DFT results

We ran DFT (LDA) on Hf2ZrS5Te (Cm) (remark: doubtful: it includes the strain energy of another functional's geometry) and found that its ΔH_f is -1.64 eV/atom. When a Bi-on-Sn substitution in ordered Sn0.25Si0.25Ge0.5 (R3m) (+3% biaxial strain in the (0001) plane (cubic {111}), 1 in 7 substituted) is calculated with DFT (PBE), the density of states within about 0.4 eV of the Fermi energy is 0.148 states/eV per atom.